YOBr in R-3m, on the lattice of YOCl
functional: MS-B86bl
conduction-band effective mass: 1.21 m_0

Sn2H2Cl4 in P21/c, at 0.5 GPa
functional: rVV10
conduction-band effective mass: 1.27 m_0

ordered YTa$_{0.5}$Nb$_{0.5}$O$_{4}$ in P-1, no. 2
functional: r2SCAN
conduction-band effective mass: 3.61 m_0

ordered In$_{0.25}$Ga$_{0.75}$S in R3m, no. 160
functional: HSE06+D3(BJ)
conduction-band effective mass: 0.21 m_0

PbSiO3 in Pmmn
functional: LDA
conduction-band effective mass: 0.46 m_0

Ba$_{3}$SiS in Imma, no. 74
functional: HSE06
conduction-band effective mass: 0.39 m_0

C2H6IN in Pbca
functional: rVV10
conduction-band effective mass: 2.62 m_0

BaGe$_{3}$Te$_{4}$ in Pm, no. 6
functional: TASK
conduction-band effective mass: 0.32 m_0

Cs2InBiI6 in R3
functional: mBEEF
conduction-band effective mass: 0.12 m_0

Na$_{3}$TeF in Pm-3m, no. 221, (001) plane strained biaxially by +0.5%
functional: revTPSS
conduction-band effective mass: 0.24 m_0

rhombohedral bismuth iron oxide, (11-20) plane strained biaxially by -2%
functional: HSE06
conduction-band effective mass: 1.69 m_0

Ge2H6O2Se in Cmcm
functional: HSE03
conduction-band effective mass: 0.87 m_0

α-stannous selenide in Pnma, no. 62, uniaxial [001] strain of +0.75%
functional: r2SCAN+rVV10
conduction-band effective mass: 0.23 m_0

lutetium indium oxide (LuInO$_{3}$) in R3c, no. 161
functional: HSE06
conduction-band effective mass: 0.33 m_0

hafnium(IV) oxide in Pbcn, no. 60, uniaxial ε_[001] = +1.5%, ε$_{⊥}$ = 0
functional: PBEsol
conduction-band effective mass: 0.97 m_0

CrHfF6 in I4/mmm
functional: r2SCAN
remark: doubtful
conduction-band effective mass: 1.41 m_0

orthorhombic mercury monoxide, uniaxial [010] strain of -1.6%
functional: optB88-vdW
conduction-band effective mass: 1.26 m_0

mercuric molybdate in I4$_{1}$/a, no. 88
functional: rVV10
conduction-band effective mass: 0.54 m_0

C$_{2}$N$_{2}$Se in Cmce, no. 64
functional: rVV10
conduction-band effective mass: 1.26 m_0

36H-carborundum in P3m1, no. 156
functional: r2SCAN+D4
conduction-band effective mass: 0.49 m_0
experiment: SiC (α, wurtzite, P63mc): electron mass = 0.6 m_e

silver gallium disulfide in P3m1, no. 156
functional: LDA
remark: doubtful: the cells may differ in a second way, such as a distortion that only some of them made, so their differences needn't come from the stated change
conduction-band effective mass: 0.27 m_0

Zn2Cd4Se3Te3 in Cm
functional: optB88-vdW
conduction-band effective mass: 0.06 m_0

SrO$_{6}$Br$_{2}$ in C2/c, no. 15
functional: HSE06
remark: doubtful
conduction-band effective mass: 1.14 m_0

C$_{11}$H$_{7}$N in P2$_{1}$, no. 4, (001) plane strained biaxially by +2.25%
functional: LDA
conduction-band effective mass: 3.35 m_0